Simulation summary

Crystal & Space group & Case & Theory & Remark & Result \\
\hline
rhombohedral AsP3 & R3m & biaxial ε∥ = -0.75%, (0001) plane & r2SCAN+D3(BJ) & - & density of states within about 0.2 eV of the Fermi level 0.161 states/eV per atom; mean Fermi velocity 5.604 10⁵ m/s; mean in-plane stress, positive in tension 1.742 GPa \\
monoclinic NiFe2Se4 & C2/m & -2.25% (001) biaxial strain, out-of-plane dimension fixed & LDA & - & density of states within about 0.2 eV of the Fermi level 0.982 states/eV per atom; spin polarisation near the Fermi level -40.44 %; largest spin moment on one atom 1.682 μB \\
orthorhombic Cr3Fe & Cmcm & biaxial ε∥ = -1.6%, (001) plane & r²SCAN & doubtful: the cells may be in different spin or electronic states, so their differences needn't come from the stated change & density of states within about 0.2 eV of the Fermi level 0.851 states/eV per atom \\
orthorhombic B4NP2Sb & Pmm2 & - & GGA-PBEsol & - & density of states within about 0.2 eV of the Fermi level 0.074 states/eV per atom \\
tetragonal Sc5PSe4 & I4/m & uniaxial strain ε = +0.8% along [100] & r²SCAN & - & density of states within about 0.2 eV of the Fermi level 0.465 states/eV per atom; energy relative to the unstrained cell 0.482 meV/atom; uniaxial stress, positive in tension 1.032 GPa \\
TiVGe & I4/mmm & +4.5% shear strain between [100] and [001] & r²SCAN & - & density of states within about 0.2 eV of the Fermi level 0.529 states/eV per atom; energy relative to the unstrained cell 8.372 meV/atom; shear stress 3.954 GPa \\
tetragonal V7Ru & I4/mmm & under uniaxial strain of -4.5% in the [001] direction, other dimensions fixed & r2SCAN+rVV10 & - & density of states within about 0.2 eV of the Fermi level 0.921 states/eV per atom; energy relative to the unstrained cell 30.72 meV/atom; uniaxial stress, positive in tension -17.54 GPa \\
tetragonal CaNi2AlIn & I-4m2 & - & AM05 & - & density of states within about 0.2 eV of the Fermi level 0.611 states/eV per atom \\